Computed values

chalcopyrite CdSiP2 by r²SCAN+rVV10 -> volume 21 Å3/atom
AlSbO4 (space group No. 60) by DFT-r2SCAN -> theoretical VBM–CBM gap 2.2 eV
kagome CoSn by RPBE (remark: on (0001)) -> Cdl (RPBE) 16.4 μF/cm², E_pzc from RPBE -0.44 V
Ni5Ge3 (space group No. 15) by DFT-r2SCAN -> modulus of elasticity in shear 61 GPa, modulus of elasticity in tension 165 GPa
Y6SeO12 (space group No. 148) by DFT-r2SCAN -> theoretical VBM–CBM gap 2.8 eV
pyrochlore Tb2Ti2O7 by r²SCAN+rVV10 -> crystal density 6.79 g/cc, formation energy with respect to competing phases 14 meV atom⁻¹; vs experimental value: density 6700 kg/m³
MnZn15 (space group P-6m2), (0001) surface by DFT-r2SCAN -> r2SCAN molecular adsorption energy of H2O -0.20 eV
LiCaSb (space group Pnma), (001) surface by r²SCAN+rVV10 -> γ_surf 0.8 J/m²
Magnéli phase V5O9 (space group No. 2), (121) facet by r²SCAN+U+rVV10 -> γ_surf 1.1 J/m²
FeCo6In3 (space group No. 11), (100) facet by DFT-r2SCAN -> WF 4.0 eV
B2 PdAl by RPA on RPBE's orbitals, for r²SCAN's lowest face -> RPA surface energy 1.52 J/m²
Al2Ge2O7 (space group No. 15), (11-1) facet by r²SCAN+rVV10 -> γ_surf 1.3 J/m²
Hf4Ni4Si7 (space group No. 139) by DFT-r2SCAN -> theoretical VBM–CBM gap 0.0 eV
ErFe5Al7 (space group Imm2), (001) surface by BEEF-vdW, on RPBE's structures -> H adsorption energy (BEEF-vdW) -0.55 eV, S adsorption energy (BEEF-vdW) -2.34 eV, difference in adsorption energies ΔE_ads(H) − ΔE_ads(S) at the BEEF-vdW level 1.79 eV
body-centered cubic Ti, (100) facet by DFT-r2SCAN -> WF 3.2 eV; vs experimental value: Ti (β, Im-3m): work function 3.65 eV
Lu3Fe7Co2 (space group No. 166), (01-12) facet by DFT-r2SCAN -> γ_surf 2.0 J/m²
MnFeGe (space group No. 164), (11-20) facet, slab: large by RPBE -> H adsorption energy (RPBE) -0.521 eV
Hg4CdTeSe4 (space group I-4m2) by DFT-PBEsol -> crystal density 7.58 g/cc, electronic DOS g(EF) 0.01 per eV per atom
Sc2PdAl (space group No. 123), (110) facet by DFT-r2SCAN -> WF 3.9 eV
sulvanite-type Cu3TaS4 (space group P-43m) by DFT-r2SCAN -> bulk modulus 42 GPa
wurtzite LiBr (space group No. 186) by TDDFT on the F centre (PBE0, in an embedded cluster) -> average TD-DFT excitation energy of the F-center absorption band 2.93 eV, lowest F-center absorption energy (TDDFT) 2.90 eV, F-centre absorption band splitting by time-dependent density functional theory 0.11 eV
LaCuIn4 (space group Cmcm) by DFT-r2SCAN -> crystal density 7.71 g/cc, formation energy with respect to competing phases 1 meV atom⁻¹, cohesive energy per atom 3.33 eV/atom, electronic DOS g(EF) 0.32 per eV per atom
Zn3BeSe4 (space group No. 121) by G0W0 from r²SCAN -> offset of the lowest direct bandgap above the fundamental bandgap in one-shot GW before excitonic corrections 0.00 eV
Li6AuIn (space group No. 166) by r²SCAN+rVV10 (remark: 55% if the elements aren't told apart) -> area fraction of the dominant facet family in the Wulff shape 44 %